Computed values

ordered InSb0.5As0.5 (P-4m2, No. 115), neutral Sb on the As site (SbAs), 32-atom host supercell / DFT-PBE / average outward displacement of the defect's nearest neighbors 0.127 angstrom / greatest distance moved by any host atom 0.140 angstrom
ZnHgSeTe (Pmm2), neutral Te vacancy, under +0.5% of biaxial strain in the (100) plane ({100} on the underlying tetragonal axes), 32-atom cell / DFT-PBE / average outward displacement of the defect's nearest neighbors -0.120 angstrom / greatest distance moved by any host atom 0.841 angstrom
TiWAl6 (Cmmm, No. 65), neutral missing Ti atom (VTi), 32-atom host supercell / DFT-r2SCAN / average outward displacement of the defect's nearest neighbors -0.014 angstrom / greatest distance moved by any host atom 0.119 angstrom
Si4CGe3 (R3m), neutral Si vacancy (site 1 of 4), 32-atom cell / DFT-PBEsol / average outward displacement of the defect's nearest neighbors -0.323 angstrom / greatest distance moved by any host atom 0.346 angstrom
Pt3S2Se4 (C2/m, No. 12), neutral Pt on the S site (PtS), 27-atom host supercell / DFT-PBEsol / average outward displacement of the defect's nearest neighbors -0.024 angstrom / greatest distance moved by any host atom 0.263 angstrom
WGeSi (I4mm, No. 107), neutral Ge on the Si site (GeSi), 27-atom supercell at -1% (001) epitaxial strain / DFT-PBE / average outward displacement of the defect's nearest neighbors 0.020 angstrom / greatest distance moved by any host atom 0.025 angstrom
Ta3NbC4 (Cmmm), neutral Nb-on-Ta antisite (site 1 of 2), 32-atom cell / DFT-r2SCAN / average outward displacement of the defect's nearest neighbors 0.017 angstrom / greatest distance moved by any host atom 0.017 angstrom
ordered In0.5Ga0.375Al0.125N (P-4, No. 81), neutral missing Ga atom (VGa) (site 2 of 2), 32-atom host supercell / DFT-PBEsol / average outward displacement of the defect's nearest neighbors 0.358 angstrom / greatest distance moved by any host atom 0.358 angstrom
ordered In0.8Ga0.2P0.8As0.2 (Cm, No. 8), neutral As on the P site (AsP) (site 3 of 4), 30-atom host supercell / DFT-PBE / average outward displacement of the defect's nearest neighbors 0.068 angstrom / greatest distance moved by any host atom 0.071 angstrom
ZrTaC2 (P4/mmm, No. 123), neutral missing Zr atom (VZr), 32-atom host supercell / DFT-PBEsol / average outward displacement of the defect's nearest neighbors 0.025 angstrom / greatest distance moved by any host atom 0.045 angstrom
Y2ScAlN4 (R3m), neutral Sc vacancy (site 2 of 2), 48-atom cell / DFT-PBE / average outward displacement of the defect's nearest neighbors 0.181 angstrom / greatest distance moved by any host atom 0.217 angstrom
Pb5S4Se (C2/m), neutral Pb vacancy (site 1 of 3), 30-atom cell / DFT-PBEsol / average outward displacement of the defect's nearest neighbors 0.082 angstrom / greatest distance moved by any host atom 0.141 angstrom